{"compound": "Mg4SiGeO8", "space_group": "F-43m, cubic", "system": "biaxial ε_∥ = -0.75%, (001) plane", "method": "PET-OMAD-S (machine-learned potential)", "energy relative to the unstrained cell [meV/atom]": 1.112, "mean in-plane stress, positive in tension [GPa]": -2.451}